First-principles data

compound  case  method  remark  result
bare Ru(0001) surface  band of the C-H stretch of CH3 bonded to Ru and Si (the 3rd highest in wavenumber of 3 such; one mode per cell) at the reacting site before the step Cl* + SiMe3* → SiMe3Cl (earlier: SiMe3Cl dissociates at its bond to Cl), 1.0 nm² cell  GGA-PBEsol  not checked against measurements  IR intensity per cell from the dynamic dipole normal to the surface 0.1 km/mol
wurtzite Zn0.67Mg0.33O with Ca on 16.7% of the cation sites  stress-free, one quasi-random Zn24Mg16Ca8O48 cell  r²SCAN+rVV10  -  mean Z*⊥(Zn), perpendicular to c 1.99 e; average Born effective charge of Zn along the c axis 2.02 e; mean Z*⊥(Mg), perpendicular to c 1.87 e; average Born effective charge of Mg along the c axis 1.97 e; mean Z*⊥(Ca), perpendicular to c 2.21 e; average Born effective charge of Ca along the c axis 2.26 e
am-Ta2O5 with a surface OH concentration of 4.7 per nm²  N atom (bonded to 2 C, and to Ta of the surface) of intact adsorbed pyridine, coverage 0.79 per nm²  HSE06 ΔSCF on r²SCAN+rVV10 geometries  its lab check passed, but had no case like this; one small patch, and a learned potential made the glass; the surface is metastable, as it has a lower form  N 1s binding energy (referenced to the vacuum level of the adsorbate-free surface, calibrated to one measured line) 404.47 eV
an adlayer of cod on Al/Cu-terminated η2-CuAl(001) (axes b < c < a)  1.48 nm² cell, cod: 1,5-cyclooctadiene  rev-vdW-DF2  -  WF at 0.7 per nm² 4.24 eV; average net Bader charge on each adsorbate at 0.7 nm^-2 -1.29 e; WF at 1.4 per nm² 4.37 eV; average net Bader charge on each adsorbate at 1.4 nm^-2 -1.27 e; WF at 2.0 per nm² 4.46 eV; average net Bader charge on each adsorbate at 2.0 nm^-2 -1.27 e
pristine Cu(100)  Si atom (bonded to 2 N and 2 C) of intact adsorbed SiMe2(NMe2)2, coverage 0.99 per nm²  r²SCAN+rVV10  -  bond distance R(Si–N) 1.78 Å; smallest bond length d(Si–C) 1.85 Å; d_max(Si–C) 1.87 Å; z coordinate relative to the highest non-hydrogen atom of the slab without adsorbate 3.2 Å
(001)-oriented polar orthorhombic Hf0.5Zr0.5O2 (space group Pca2_1) between short-circuited (110)-oriented molybdenum electrodes  8 cation planes thick, ordered alloy, bcc Mo strained to fit the film, abrupt single-domain model, polarization counted from cubic fluorite, polarized from bottom to top, with one added H atom between cation planes 5 and 6 from the bottom, one per 79 Å², neutral cell, planes counted from the interface that the polarization points away from  r²SCAN+rVV10  not checked against measurements  Bader charge averaged over the cations in cation plane 7 2.66 e; Bader charge averaged over the cations in cation plane 8 2.23 e
AlN(0001), with three F for every four top Al atoms  Zn atom (in C2H5Zn; bonded to C, and to 3 F of the surface) of reacted ZnEt2 (split into C2H5Zn (on F) and C2H5 (on Al)), coverage 1.00 per nm²  PBEsol ΔSCF on r²SCAN+rVV10 geometries  its lab check passed, but had no case like this; the slab has an unscreened polarization field; the slab's own field lowers the top's lines by roughly 0.55 eV against the substrate's; its calibration, in a metal, may not carry over; other products may be lower  Zn 2p3/2 binding energy (referenced to the vacuum level of the adsorbate-free surface, calibrated to one measured line) 1027.82 eV
NO on Se's site in free-standing monolayer 1T-PtSe2  -  r²SCAN+rVV10+SOC  such values missed their lab check  ε(+1/0) − Ev -0.26 eV; Ec − ε(+1/0) 1.65 eV; vacuum-referenced (+1/0) charge transition level -6.01 eV
initially clean bixbyite In2O3(111) with 5.1 O atoms per nm² each replaced by 2 F  1.78 nm² cell  HSE06//r²SCAN+rVV10  a rebuilt layer, which a real surface needn't reach  vacuum-level shift ΔE_vac from the unmodified surface, with the slab-interior potential as reference 0.75 eV
Sb atom dissolved interstitially in amorphous TiN  relaxed from the largest voids, mean over sites  r2SCAN meta-GGA  this method missed its lab check; a learned potential made the glass; other atoms move most in some hops; some hops don't start from their lowest state; the glass settled further at some sites; single hops understate the barrier to diffusion  activation energy of the lowest-barrier elementary jump 1.90 eV
bare Rh(100) following nitrogen adsorption, 0.9 × 10¹⁴ cm⁻² N added  reaction NH3(g) → N(surface) + 3/2 H2(g), 1.15 nm² cell  RPBE//r²SCAN+rVV10  r2SCAN+rVV10 missed its lab check  average reaction energy from zero to this coverage 0.67 eV
amorphous Ga-Zn-O with Ga:Zn = 2:1  Ga atom (bonded to 4 O; 3.80 Å from the defect) at interstitial H (charge +1; as a hydroxyl; nearest metals Zn at 2.3 Å, Ga at 2.4 Å, Zn at 2.8 Å, Ga at 3.0 Å and Ga at 3.1 Å)  HSE06 on r²SCAN geometries  such values missed their lab check; a learned potential made the glass  ⁷¹Ga QCC (C_Q) -21.4 MHz
dissociative loss of F from Al(N(CH3)2)2F* to Al(N(CH3)2)2* + F* on Al-terminated ZrAl3(110) of D0₂₃ type  -  harmonic transition-state theory on rev-vdW-DF2  this method missed its lab check on barriers  base-10 logarithm of the forward reaction rate constant in s⁻¹ at 200 °C 7.3; base-10 logarithm of the forward reaction rate constant in s⁻¹ at 300 °C 8.3; base-10 logarithm of the forward reaction rate constant in s⁻¹ at 400 °C 9.1; 300 °C reverse rate constant per site at unit coverages, log10(k/s⁻¹) 10.3; log10 of the reactive sticking coefficient at 300 °C 0.0
CH2C(O)CHCHCHC* + O* → CH2C(O)CCHCHC* + OH* step on the (111) surface of Pt  -  rev-vdW-DF2  this method missed its lab check  Ea relative to separately adsorbed reactants 1.17 eV
hydroxylated α-cristobalite SiO2(101) (single silanols, 4.9 OH/nm²)  band of the C-H stretch of CH3 bonded to N (the lower in wavenumber of 2 such; 4 modes per cell) at the reacting site after the step O-SiMe3* + Sn(NMe2)4 → O-Sn(NMe2)3* + SiMe3(NMe2) (earlier: SiMe3(NMe2) binds at O-H and loses NMe2 as HNMe2), 1.6 nm² cell  r²SCAN+rVV10  such values missed their lab check in r2SCAN+rVV10; the product may have lower forms  harmonic frequency ω of the band's lowest-frequency mode 2931 cm^-1; max. harmonic freq. in the band 2949 cm^-1
acid hydrolysis of the Si-C bond of SiF3-CH2Cl by H3O⁺ in water (cluster model of an as-deposited or plasma-treated low-k film)  3 further explicit waters, etchant at 1 mol/L, associative path  PBE0-D3(BJ)/SMD//B3LYP-D4  this method missed its lab check; probably too high, as the hydronium must stay beside the bond  ΔG of the reactant complex vs. separated reactants (25 °C) 37.3 kJ/mol; activation free energy ΔG‡ from the isolated reactants to TS1 at 25 °C (H transfer with formation of the Si-O bond) 81.8 kJ/mol; G_rel of the intermediate (adduct, 25 °C, separated reactants as reference) 64.9 kJ/mol; free energy of the second transition state with respect to the isolated reactants, Si–O bond making, Si–C bond breaking and H transfer, 25 °C 174.0 kJ/mol; Gibbs free energy change from the separated reactants to the product complex at 25 °C -50.9 kJ/mol
GeO2 with an amorphous structure  reaction Ge-O + HCl → Ge-Cl + H-O of one molecule with one Ge-O bond, at one 1.74 Å bond picked as typical, with the attacked Ge bonded to 4 O, and the leaving O to 2 Ge at an angle of 126° to the bond, at the transition state  r²SCAN+rVV10  a learned potential made the glass; the highest of 2 saddles; the attacked bond doesn't fully break  q_Bader(attacked Ge) 2.43 e; partial charge (Bader) on the leaving O -1.29 e; Bader effective charge of the Cl atom originating from the molecule -0.62 e; q_Bader(transferred H) 0.68 e
amorphous multicomponent oxide with In, Ga and Zn cations in a mole ratio of 1:1:4  O atom (bonded to 4 Zn; 3.93 Å from the defect) at an O vacancy holding one H (charge +1; as H on metal; the missing O was bonded to 1 In and 2 Zn; nearest metals Zn at 1.7 Å, Zn at 1.7 Å, Zn at 2.8 Å, In at 3.0 Å and In at 3.3 Å)  r2SCAN meta-GGA  not checked against measurements; a learned potential made the glass; includes a lasting rearrangement of the glass; without the cell's charged background, about 0.2 eV higher per unit of positive charge; with the core hole its sign may differ  initial-state oxygen 1s core-electron binding energy minus its mean value in the film without defects -0.13 eV; initial-state O 1s core-level shift (CLS) from the same atom's binding energy in the pristine structure -0.31 eV
adsorbate-free m-HfO2(001)  etch step *HfF2 + HF(g) → *HfF2-F + H (on 1 O), where F is shared with Hf (HF splitting its H-F bond; once the site has reacted with 2 HF), 1.06 nm² cell  ωB97M-V//r²SCAN+rVV10  not checked against measurements; the product is barely a minimum; the surface is metastable, as it has a lower form  reaction energy relative to the separated reactants -0.25 eV
gaseous Mo(PhEt)(CO)3  name: tricarbonyl(ethylbenzene)molybdenum  G0W0@ωB97X-D3(BJ)//ωB97X-D3(BJ)  not checked against measurements  binding energy of occupied level 1 counted down from the HOMO, degenerate levels counted once 7.2 eV; binding energy of occupied level 2 counted down from the HOMO, degenerate levels counted once 10.6 eV; binding energy of occupied level 3 counted down from the HOMO, degenerate levels counted once 10.9 eV; binding energy of occupied level 4 counted down from the HOMO, degenerate levels counted once 12.6 eV; binding energy of occupied level 5 counted down from the HOMO, degenerate levels counted once 12.8 eV; binding energy of occupied level 6 counted down from the HOMO, degenerate levels counted once 12.8 eV
the reaction MoO2F2* → MoO2F* + F* on Mo(110) precovered with 10.7 F per nm²  1.12 nm² cell  harmonic transition-state theory on r²SCAN+rVV10//rev-vdW-DF2  the same calculation in rev-vdW-DF2 missed its lab check on clean surfaces' barriers; the layer has a lower arrangement that the search missed; the saddle has no imaginary mode on a rigid slab; the layer rearranges into a higher form than its reference, and a lower one may exist; an earlier saddle may be higher; may be too fast, as any rise to the separated fragments isn't counted  base-10 logarithm of the reaction probability per incident gas molecule at 300 °C, if not blocked by the layer 0.0
amorphous Al2O3 with 7.2 OH per nm²  N atom (in C12H33N4Zr; bonded to H, 2 C and Zr; donating an H bond to O) of reacted Zr(NEtMe)4 (turned into C12H33N4Zr (with H from the slab, on O)), coverage 0.45 per nm²  HSE06 ΔSCF on r²SCAN+rVV10 geometries  not checked against measurements; one small patch, and a learned potential made the glass; the surface is metastable, as it has a lower form; other products may be lower  N 1s core-level shift with respect to N bound to 2 C and Zr in gaseous Zr(NEtMe)4 2.10 eV
4H-SiC  Al substituting for Si neighboring Al substituting for Si, in its lowest form at each charge  HSE06 hybrid DFT  the spin is unsure; its two charges lie on unlike sites or axes; not checked against measurements  thermodynamic transition level ε(0/-1) relative to the valence band maximum at a hydrostatic volumetric strain of -1.5% 0.248 eV; thermodynamic transition level ε(0/-1) relative to the valence band maximum at a hydrostatic volumetric strain of +1.5% 0.243 eV; CTL (0/-1) referenced to the valence band edge, -2% in-plane biaxial strain on (001) 0.257 eV; ε(0/-1) − E_VBM for the lowest-energy orientation under [100] uniaxial stress at -1% strain 0.142 eV; ε(0/-1) − E_VBM for the lowest-energy orientation under [100] uniaxial stress at +1% strain 0.174 eV
the reaction Ti(NH3)Cp2* → Ti(NH2)Cp2* + H* on N/Ti-terminated TiN(100)  -  rev-vdW-DF2  this method puts whole depositions too far uphill  reaction energy relative to isolated adsorbed species, without coadsorbate interactions -0.70 eV